Computed values

Q: What does phonons alone in PBEsol, with the spins held in order, at 300 K give for Co<sub>3</sub>Ni (space group P6<sub>3</sub>/mmc, hexagonal)?
A: The phonon-limited electron MFP at room temperature is 65.2 nm and the resistivity due to electron-phonon scattering at room temperature is 2.22 μΩ-cm.